First-principles data

trigonal Al8LaMg3 (P3m1) | DFT-HSE06 | bulk elastic modulus: 65 GPa
rhombohedral MoS4Ta (R3m), neutral sulfur vacancy (site 2 of 4), 24-atom cell, chemical potentials of the pure elements | HSE06+D3(BJ) (remark: doubtful: it includes the strain energy of another functional's geometry) | E_form: 3.30 eV
monoclinic C7Ge2HfSi4 (Cm) | evGW@r²SCAN | calculated VBM–CBM gap: 1.91 eV
beta-ZrSi (Cmcm), (100) surface, 5.6 Å film | r²SCAN+D3(BJ)-ATM | work function φ: 3.91 eV